Calculated properties

Formula	Symmetry	System	Functional	Remark	Result
NdTi5Sb	I4/mmm	-	r2SCAN meta-GGA	-	volume per atom 20.9 Å^3/atom
MoGa2As4	P-6m2	-	DFT-LDA	-	volume per atom 20.5 Å^3/atom
CoPt4Zn5 intermetallic	#83	-	r2SCAN meta-GGA	-	shear elastic modulus 63.6 GPa; Young's modulus of elasticity 171 GPa
platinum copper phosphide (PtCu2P2)	#63	spin-restricted	r2SCAN+rVV10	-	volume per atom 20.0 Å^3/atom
Ni3Pd13Te2	C2/m	-	r2SCAN meta-GGA	-	enthalpy of formation -0.11 eV atom⁻¹
RuWO4N	#2	-	r2SCAN+rVV10	-	enthalpy of formation -1.48 eV atom⁻¹
(2 1 0) MgAlNbWN4 surface	#57	-	r2SCAN meta-GGA	-	E_vac − EF 3.55 eV
C14 Laves phase TaFe2	-	-	GGA-PBEsol	the magnetic order is undecided	largest local moment 0.82 Bohr magnetons; saturation magnetic polarisation Js 0.13 T; abs(P(EF)) 3 %